First-principles data

Calculations on Mg2Ti3N2(0001) (P-3m1) with r²SCAN (remark: on (0001), next to Mg) yield an E_ads(dissociated H2O, adjacent fragments, r2SCAN) of -2.09 eV. Calculations on the (11-20) surface of Ru2ZnSn (P63/mmc) with r²SCAN (remark: on (11−20), O next to Sn and Zn, H to Ru) yield an E_ads(dissociated H2O, adjacent fragments, r2SCAN) of -0.97 eV. With r²SCAN, we obtain for the (201) surface of ScTi3N4 (Cmmm) (remark: on (201), O next to Sc, H to N) an E_ads(dissociated H2O, adjacent fragments, r2SCAN) of -0.86 eV. With r²SCAN, we obtain for La3Ir2Zn(100) (Pnma) (remark: on (100), O next to La, H to Ir) an E_ads(dissociated H2O, adjacent fragments, r2SCAN) of -3.06 eV. With r²SCAN, we obtain for CaY3Sb4S12(100) (Pm) (remark: on the first side of (100), O next to Y, H to S) an E_ads(dissociated H2O, adjacent fragments, r2SCAN) of -0.32 eV. Calculations on WIr(010) (Pnma) with r²SCAN (remark: on (010), O next to W, H to Ir) yield an E_ads(dissociated H2O, adjacent fragments, r2SCAN) of -1.26 eV. With r²SCAN, we obtain for the (110) surface of Ni5Zn6Ga2 (I-43m) (remark: on (110), O next to Zn, H to Ni and Zn) an E_ads(dissociated H2O, adjacent fragments, r2SCAN) of -0.85 eV. With r²SCAN, we obtain for Nb3GeC2(10-10) (P6_3/mmc) (remark: on (10−10), O next to Nb, H to C) an E_ads(dissociated H2O, adjacent fragments, r2SCAN) of -0.58 eV. Calculations on the (0001) surface of Sc6Rh8Pb3 (P-3m1) with r²SCAN (remark: on (0001), O next to Pb, H to Rh and Sc) yield an E_ads(dissociated H2O, adjacent fragments, r2SCAN) of 0.53 eV. With r²SCAN, we obtain for Nb4W2AgBi(010) (Cmcm) (remark: on (010), O next to Ag and Bi, H to Ag and Nb) an E_ads(dissociated H2O, adjacent fragments, r2SCAN) of 1.20 eV. Calculations on rocksalt MnN(110) (Fm-3m) with r²SCAN (remark: on (110), O next to Mn, H to N) yield an E_ads(dissociated H2O, adjacent fragments, r2SCAN) of -1.03 eV. With r²SCAN, we obtain for YSc2Rh(100) (Pnma) (remark: on (100), O next to Sc and Y, H to Rh, Sc and Y) an E_ads(dissociated H2O, adjacent fragments, r2SCAN) of -2.97 eV. Calculations on Mg3Ti4N2(0001) (P6_3/mmc) with r²SCAN (remark: on (0001), next to Mg) yield an E_ads(dissociated H2O, adjacent fragments, r2SCAN) of -2.58 eV. With r²SCAN, we obtain for the (11-20) surface of Ru3IrZnGa3 (R-3m) (remark: on the RuIrZnGa side of (11−20), nearest to Ir and Zn) an E_ads(dissociated H2O, adjacent fragments, r2SCAN) of -0.69 eV. With r²SCAN, we obtain for the (001) surface of Mn2FeN3 (I4/mmm) (remark: on (001), O next to Mn, H to N) an E_ads(dissociated H2O, adjacent fragments, r2SCAN) of -0.37 eV. With r²SCAN, we obtain for ordered TiGe0.5Si1.5(130) (C2) (remark: on the TiGeSi side of (130), O next to Ti, H to Si) an E_ads(dissociated H2O, adjacent fragments, r2SCAN) of -1.62 eV.